First-principles data

Ni<sub>6</sub>SnGe (P4/mmm) was studied in r2SCAN, where its CIE L* equals 85, its redness (a*) equals -1, its CIELAB b* equals 11 and its C* equals 11.
Within r2SCAN, Co2Pt3 (I4/mmm) is found to have a CIE L* of 86, a redness (a*) of -1, a CIELAB b* of 2 and a C* of 2.
Ni6Zn5Sn (Cmmm) was studied in r2SCAN, where its CIE L* equals 77, its redness (a*) equals 3, its CIELAB b* equals 16 and its C* equals 17.
Within r2SCAN, SrRh<sub>4</sub>P<sub>2</sub> (P4<sub>2</sub>/mnm) is found to have a CIE L* of 84, a redness (a*) of -2, a CIELAB b* of 3 and a C* of 4.